formula; theory; interfacial energy σ [J m⁻²]
RhGe/InAs(110) contact; DFT-r2SCAN; 0.66